Simulation summary

Task: estimate the r²SCAN+rVV10 result for bis(cyclopentadienyl)dihydridomolybdenum adsorbed on a full inhibitor layer of acetylacetone (enol) (bound by Hacac + NH2* → C5H7O2* + NH3; 3.4 per nm²), less one molecule per cell, on amorphous Si3N4 surface with 4.3 NH2 nm⁻² and 4.3 NH nm⁻² (lateral cell area: 1.16 nm²) (remark: not checked against measurements; one patch of a glass that a learned potential made; the slab has a lower form).
Answer: adsorption energy for molecular (undissociated) adsorption, negative if favorable -0.75 eV

Task: estimate the r2SCAN meta-GGA result for an O atom (bonded to 3 In at 2.12 to 2.21 Å) in amorphous mixed oxide of indium, gallium and zinc in the atomic proportions 4:2:3 (non-defective cell, melt-quench realization 6) (remark: such values missed their lab check; a learned potential made the glass).
Answer: ¹⁷O quadrupole coupling C_Q (eQV_zz/h) 4.08 MHz and EFG asymmetry parameter η 0.14